At the DFT-PBE level, a neutral bismuth vacancy defect in hexagonal Ni$_3$InBi (P$\bar{6}$m2) (30 atoms per supercell, pure elements as reference) (remark: doubtful) shows a formation energy E$_f$ of 0.43 eV.